Simulation summary

intermetallic Ta₂Co [I4/mcm, no. 140], Co-site Al, 1 out of 8 by PET-OMat-S (machine-learned potential) -> substitution energy E_sub 0.69 eV
Al₃Ga₂NP₄ [P1, no. 1] by PBE0 (remark: doubtful: it includes the strain energy of another functional's geometry) -> alloy formation enthalpy from the I4̄ parent compounds Al₅NP₄ and Ga₅NP₄ -21.09 meV atom⁻¹
intermetallic Sc₈Ta [I4/mmm, no. 139], neutral interstitial H atom, Ta-rich environment, 27 atoms per supercell by rev-vdW-DF2 (remark: doubtful: it includes the strain energy of another functional's geometry) -> formation energy -0.83 eV
G-phase MnAl₁₂, Mn-site Ru, 1 out of 4 by r2SCAN-L -> substitution energy E_sub -1.04 eV
cadmium telluride (CdTe) [C2, no. 5] by r2SCAN meta-GGA -> calculated energy band gap 0.71 eV; vs observed: CdTe (phase not stated): band gap 1.44 eV (298 K, one of two phases listed, phase not identified)
In5Al [Cmmm], (010) surface, 13.2 Å film by HSE06 hybrid DFT (remark: doubtful: it includes the strain energy of another functional's geometry) -> surface energy γ 0.42 J m⁻²
LaTiPO [P4/nmm, no. 129] by HSEsol -> density of states N(E) averaged over approximately E_F ± 0.4 eV 0.332 states/eV per atom
MoPd3 [R-3m], (11-20) surface, 6.9 Å film by DFT (PBEsol) -> density of states N(E) averaged over approximately E_F ± 0.2 eV 1.139 states/eV per atom
TaW2Mo [F-43m], (110) surface, 4.5 Å film by HSE06 hybrid DFT (remark: doubtful) -> density of states N(E) averaged over approximately E_F ± 0.2 eV 0.580 states/eV per atom
Rb2PoCl6 [I4/m], Te substituting for Po, 1 in 4 by PET-MAD-S 1.6 (machine-learned potential) -> substitution energy E_sub 0.73 eV
ScCu4In [F-43m], Ag substituting for Cu, 1 in 16 by r2SCAN+rVV10 -> substitution energy E_sub 0.50 eV
lithium uranium nitride (LiUN₂) [I4₁/amd, no. 141], (001) face, film thickness 13.8 Å by DFT-LDA -> density of states N(E) averaged over approximately E_F ± 0.2 eV 1.147 states/eV per atom, spin polarisation near the Fermi level 90.85 %, largest local spin magnetic moment μ_spin 0.925 μ_B
Ca3PdIn3Sn2 [P-62m], (10-10) surface, 19.6 Å film by BEEF-vdW (remark: doubtful: it includes the strain energy of another functional's geometry) -> surface energy γ 0.66 J m⁻²
platinum sulfide (PtS₂) [Pbca, no. 61], 2D sheet, 2 monolayers by sX-LDA -> conduction band minimum below the vacuum level 3.96 eV
intermetallic CaTi₂Ga₄ [I4/mmm, no. 139], (100) face, film thickness 6.8 Å by HSE06 hybrid DFT -> density of states N(E) averaged over approximately E_F ± 0.2 eV 0.564 states/eV per atom
Hf5MoN6 [P-62m], (10-10) surface, 4.6 Å film by HSE06 hybrid DFT (remark: doubtful: it includes the strain energy of another functional's geometry) -> surface energy γ 2.68 J m⁻²